* rock-salt TiN (Fm-3m), (110) surface, 5.9 Å film: DFT (PBEsol) N(E) within ~0.2 eV of E_F 0.517 states/eV per atom
* platinum digermanide (PtGe2), (100) thin film, roughly 12 Å in thickness, outermost Ge sites occupied by Cu: DFT (PBE) N(E) within ~0.2 eV of E_F 0.470 states/eV per atom